DFT results

An O atom (bonded to 1 In, 1 Ga and 1 Zn at 1.83 to 2.16 Å) in a-InGaZnO4 (low density, 5.53 g/cc) (defect-free, melt-quenched sample 7) was studied in DFT-r2SCAN (remark: such values missed their lab check; a learned potential made the glass), where its quadrupole coupling C_Q of ¹⁷O equals 4.00 MHz and its field-gradient asymmetry η equals 0.78.